Simulation summary

r2SCAN + SOC run on rhombohedral hafnium(IV) sulfide (R-3m, no. 166), holes (remark: The undoped crystal's own electrons and holes change the coefficient by 10 μV/K or more up to 10¹⁸ per cm³ at 900 K, and the second set's often at heavier doping and lower temperature too. Those values hang on the gap, and on giving electrons and holes the same relaxation time. r2SCAN usually makes a gap too narrow. HSE06 gives these bands a gap of 1.75 eV) finished: 300 K Seebeck coefficient when doped to 1e+18 carriers per cubic centimeter = 615 uV/K, 300 K Seebeck coefficient when doped to 1e+19 carriers per cubic centimeter = 416 uV/K, 300 K Seebeck coefficient when doped to 1e+20 carriers per cubic centimeter = 219 uV/K, 300 K Seebeck coefficient when doped to 1e+21 carriers per cubic centimeter = 57 uV/K
r2SCAN + SOC run on tetragonal AlCu2InSe4 (I-42m, no. 121) (remark: The undoped crystal's own electrons and holes change the coefficient by 10 μV/K or more up to 10¹⁹ per cm³ at 600 K and up to 10¹⁹ at 900 K, and the second set's often at heavier doping and lower temperature too. Those values, of which some even have their sign reversed, hang on the gap, and on giving electrons and holes the same relaxation time. r2SCAN usually makes a gap too narrow. HSE06 gives these bands a gap of 1.14 eV) finished: intrinsic Seebeck coefficient along the a axis at 300 K = -506 uV/K, intrinsic Seebeck coefficient along the a axis at 600 K = -242 uV/K, intrinsic Seebeck coefficient along the a axis at 900 K = -158 uV/K, Sc (undoped, 300 K) = -546 uV/K, Sc (undoped, 600 K) = -257 uV/K, Sc (undoped, 900 K) = -167 uV/K
r2SCAN meta-GGA run on K2NiF4-type F4MgRb2, evaluated at temperature T = 300 K finished: phonon frequency at 50% of cumulative κ_lat (grain size 100 nm) = 67 cm⁻¹, phonon frequency at 90% of cumulative κ_lat (grain size 100 nm) = 305 cm⁻¹
r2SCAN+rVV10 run on tetragonal Al2MnTe4 (I-42m, no. 121), evaluated at temperature T = 600 K finished: phonon frequency at 50% of cumulative κ_lat (grain size 100 nm) = 45 cm⁻¹, phonon frequency at 90% of cumulative κ_lat (grain size 100 nm) = 85 cm⁻¹